Simulation summary

Calculations on the Br(i) defect in Al3Sc (Pm-3m) (minimum-energy Br_Al kick-out configuration, Br adjacent to 9 Al and 4 Sc, Al host atoms displaced from lattice sites, Br from Br2 gas) with PBEsol on rescaled r²SCAN geometries (remark: not checked against measurements) yield an energy of solution ΔE_sol (ZPE not included) of 4.08 eV and a ZPE-corrected solution energy (ZPE from r2SCAN) of 4.09 eV.

With PBEsol ΔSCF on r²SCAN geometries, we obtain for H(i)-Sc(Hf) in baddeleyite-type HfO2 (charge 0, atom: Hf with 7 O at 2.04 to 2.24 Å, 2.7 Å from the defect) (remark: such values missed their lab check, which had only other elements; the frozen core may make Hf's shifts 10 to 20% too large) a Hf 4f XPS chemical shift relative to the defect-free host of 0.22 eV.

Calculations on an Al atom (bonded to 3 C, and to O of the surface) of intact adsorbed Al(iPr)3 on (101) face of alpha-cristobalite SiO2 carrying 4.9 hydroxyls per square nanometre as single silanols (θ = 0.61 nm⁻²) with r²SCAN ΔSCF on r²SCAN+rVV10 geometries (remark: its lab check passed, but had no case like this; its calibration, in a metal, may not carry over) yield an Al 2p3/2 BE (vs. E_vac of the adsorbate-free surface, one-point calibration to experiment) of 77.35 eV.

With HSE06 (partly with r²SCAN force constants) + T-matrix and Boltzmann transport, we obtain for the P(i) defect in cubic BAs (F-43m) (q = +1, defect density 1×10²⁰ cm⁻³, without phonon-carrier scattering) (remark: the same calculation in r2SCAN missed its lab check on dopants that give free carriers; from a small supercell, whose images affect the defect strongly) a relative decrease in lattice thermal conductivity κ_L at 300 K of 95 % and a defect-induced thermal resistivity at 300 K of 11 m K/kW.

With r2SCAN meta-GGA, we obtain for a free-standing 3.01 nm thick (111) film of TiAl (P4/mmm) (13-atomic-layer film at 300 K, current flow parallel to [1-10], indexed in the four-atom cell setting) (remark: not checked against measurements; magnetic here, unlike the bulk, perhaps spuriously; functionals differ widely on its moments) a ballistic electrical conductance per unit width with a rigid -0.2 eV shift of the Fermi level of 21.1 G₀/nm, a ballistic electrical conductance per unit width with a rigid -0.1 eV shift of the Fermi level of 21.7 G₀/nm, a ballistic electrical conductance per unit width with a rigid +0.1 eV shift of the Fermi level of 19.4 G₀/nm and a ballistic electrical conductance per unit width with a rigid +0.2 eV shift of the Fermi level of 19.2 G₀/nm.

With rev-vdW-DF2, we obtain for the fragmentation of surface-bound CH2CH(CH2)NC(CH2)NC(CH2)CH2 into CH2C(CH2)NC(CH2)N and CH2CHCH2 adsorbates on NiSi(010) (Ni and Si in the terminating layer, unit cell edges b < a < c) a d(N–C) at the transition state for the bond being cleaved of 2.21 Å, a transition-state imaginary-mode wavenumber with immobile slab atoms, sign dropped of 251 cm⁻¹, a net Bader charge of the adsorbate at the transition state of -2.91 e and a zero-point vibrational energy correction to the forward reaction barrier of -0.09 eV.

Calculations on an O atom (bonded to 1 In, 1 Ga and 1 Zn at 1.84 to 2.12 Å) in non-crystalline In–Ga–Zn oxide with [In]:[Ga]:[Zn] = 3:1:1 (defect-free, melt-quenched sample 8) with HSE06 on r²SCAN geometries (remark: such values missed their lab check; a learned potential made the glass) yield a ¹⁷O NMR quadrupolar coupling parameter C_Q of -3.44 MHz.

With LAK on r²SCAN geometries, we obtain for an In atom (bonded to 5 O; 2.93 Å from the defect) at an O vacancy holding two H (charge 0; as two H on metals; the missing O was bonded to 2 In and 1 Zn; nearest metals Zn at 2.0 Å, In at 2.1 Å, Zn at 2.9 Å, In at 3.1 Å and Zn at 3.4 Å) in non-crystalline In–Ga–Zn oxide with [In]:[Ga]:[Zn] = 2:1:2 (remark: such values missed their lab check, which had only other elements; a learned potential made the glass; includes a lasting rearrangement of the glass) a C_Q(¹¹⁵In) of -66 MHz.